PBEsol run on Ti2FePt (P4/mmm) finished: density of states within about 0.4 eV of the Fermi level = 0.915 states/eV per atom
r2SCAN run on Sc3RhCo2(101) surface (P4/mmm), 11.8 Å thick film finished: work function = 3.42 eV
r2SCAN run on Hf2TiSe6 (P-31m) finished: calculated band gap = 0.30 eV
r2SCAN run on MgIr8, (110)-oriented slab, ~12 Å slab cut parallel to {100} of the cubic parent structure, with Co occupying the outermost Ir sites finished: net magnetic moment = 0.78 μB per atom
PBEsol run on Ga4AlAs5(100) surface (I-4), 13.5 Å thick film finished: surface energy = 1.02 J/m²
PBEsol run on In2AlSb3 (Pmmn), (100) surface, 10.0 Å film finished: work function = 4.25 eV
r2SCAN run on PuNiC2 (Amm2), sulfur substituting for carbon, with 25% sulfur (remark: doubtful: the average over energy may be far from the value at the Fermi level itself, and can even change the other way) finished: density of states within about 0.4 eV of the Fermi level = 0.676 states/eV per atom
PBEsol run on CaRh2Al2 (P4/mbm) finished: bulk modulus = 134 GPa
LDA run on La3ZnAl3Si2(10-10) surface (P-62m), 12.5 Å thick film finished: work function = 2.70 eV
rVV10 run on PbGe2Br6 (R-3m), neutral lithium interstitial defect, 36-site supercell, all Δμ = 0 relative to the elemental phases finished: formation energy = -0.73 eV
HSE06 run on Ca5PdAg4(101) surface (P4/mmm), 7.1 Å thick film (remark: doubtful: it includes the strain energy of another functional's geometry) finished: surface energy = 0.66 J/m²
r2SCAN run on Sc4RhPdGa2 (R-3m) finished: density of states within about 0.4 eV of the Fermi level = 0.570 states/eV per atom
MACE-MPA-0 (machine-learned potential) run on Ti3Zn2Ga (Cmmm) finished: formation energy = -0.31 eV per atom
HSE06 run on InGaSbBi (I2_12_12_1) finished: density of states within about 0.4 eV of the Fermi level = 0.039 states/eV per atom
r2SCAN run on BaPt3(11-20) surface (R-3m), 9.1 Å thick film finished: density of states within about 0.2 eV of the Fermi level = 0.720 states/eV per atom
r2SCAN+SOC run on KRh2As2(100) surface (I4/mmm), 7.9 Å thick film finished: density of states within about 0.2 eV of the Fermi level = 0.665 states/eV per atom
r2SCAN run on SrPb3Cu2O6 (C2) finished: net magnetic moment = 0.00 μB per atom
r2SCAN run on Pd8Sn(110) surface (I4/mmm), 17.6 Å thick film finished: density of states within about 0.2 eV of the Fermi level = 1.036 states/eV per atom
r2SCAN run on Zr2ZnIn (Pmmm) finished: volume = 20.2 Å³ per atom
r2SCAN+D3(BJ) run on Ta4SeS11 (Pm) finished: mean distance from Ta to its 8 nearest neighbours = 2.545 Å
vdW-DF run on InGa2AlS6 (C2/c), neutral sulfur-site vacancy (next to 1 Al, 1 Ga and 1 In), 40-site supercell, all Δμ = 0 relative to the elemental phases (remark: doubtful: it includes the strain energy of another functional's geometry) finished: formation energy = 1.40 eV
SG4 run on YHfCu4(101) surface (P4/mmm), 9.3 Å thick film finished: calculated band gap = 0.00 eV
r2SCAN run on Be2SnSiSb3As (P1) finished: density = 5.045 g/cm³, mean distance to the nearest neighbour = 2.405 Å, lattice constant a = 5.837 Å, lattice constant b = 5.841 Å, lattice constant c = 7.142 Å, mean distance from As to its 4 nearest neighbours = 2.406 Å
r2SCAN run on Sc2TiNbGe2(001) surface (P-4m2), 7.3 Å thick film finished: mean distance to the nearest neighbour = 2.783 Å, distance between the film's outermost nuclei = 4.883 Å, shortest distance between two atoms = 2.765 Å